When SrInSnH [P3m1] is calculated with r2SCAN+rVV10, the ⟨q_Bader⟩(Sr) is 1.44 e, the ⟨q_Bader⟩(In) is 0.05 e, the ⟨q_Bader⟩(Sn) is -0.92 e and the ⟨q_Bader⟩(H) is -0.58 e. We ran r2SCAN+rVV10 on monoclinic CsAcGeS4 [P2_1/m] and found that its ⟨q_Bader⟩(Cs) is 0.84 e, its ⟨q_Bader⟩(Ac) is 2.11 e, its ⟨q_Bader⟩(Ge) is 1.39 e and its ⟨q_Bader⟩(S) is -1.08 e. When Sc2SnC [R-3m] is calculated with DFT-r2SCAN, the ⟨q_Bader⟩(Sc) is 1.65 e, the ⟨q_Bader⟩(Sn) is -1.06 e and the ⟨q_Bader⟩(C) is -2.24 e. We ran r2SCAN+U on monoclinic CuCo2F9 [C2] and found that its ⟨q_Bader⟩(Cu) is 1.82 e, its ⟨q_Bader⟩(Co) is 2.06 e and its ⟨q_Bader⟩(F) is -0.66 e. When monoclinic CrMn3Ge [Cm] is calculated with DFT-r2SCAN, the ⟨q_Bader⟩(Cr) is 0.32 e, the ⟨q_Bader⟩(Mn) is 0.20 e and the ⟨q_Bader⟩(Ge) is -0.93 e. When triclinic C6H8N10O10 [P-1] is calculated with r2SCAN+rVV10, the ⟨q_Bader⟩(C) is 1.12 e, the ⟨q_Bader⟩(H) is 0.51 e, the ⟨q_Bader⟩(O) is -0.65 e and the ⟨q_Bader⟩(N) is -0.43 e. We ran r2SCAN+rVV10 on triclinic C24H40O2 [P-1] and found that its ⟨q_Bader⟩(C) is 0.08 e, its ⟨q_Bader⟩(H) is 0.01 e and its ⟨q_Bader⟩(O) is -1.14 e. We ran r2SCAN+rVV10 on triclinic C28H22Cl2N4O8Re2 [P-1] and found that its ⟨q_Bader⟩(N) is -1.30 e, its ⟨q_Bader⟩(H) is 0.09 e, its ⟨q_Bader⟩(Re) is 1.56 e, its ⟨q_Bader⟩(C) is 0.39 e, its ⟨q_Bader⟩(O) is -1.19 e and its ⟨q_Bader⟩(Cl) is -0.68 e. We ran DFT-r2SCAN on orthorhombic Ag4Zn8Al [Pmm2] and found that its ⟨q_Bader⟩(Ag) is -0.35 e, its ⟨q_Bader⟩(Zn) is 0.08 e and its ⟨q_Bader⟩(Al) is 0.79 e. We ran DFT-r2SCAN on La3Pd4Ga2 [C2/m] and found that its ⟨q_Bader⟩(La) is 1.43 e, its ⟨q_Bader⟩(Pd) is -1.00 e and its ⟨q_Bader⟩(Ga) is -0.15 e. We ran r2SCAN+rVV10 on BiIn4SnSe8 [R3m] and found that its ⟨q_Bader⟩(Bi) is 1.19 e, its ⟨q_Bader⟩(In) is 1.14 e, its ⟨q_Bader⟩(Sn) is 0.91 e and its ⟨q_Bader⟩(Se) is -0.83 e. We ran r2SCAN+rVV10 on orthorhombic Pb3Se2S [Immm] and found that its ⟨q_Bader⟩(Pb) is 0.98 e, its ⟨q_Bader⟩(Se) is -0.95 e and its ⟨q_Bader⟩(S) is -1.05 e.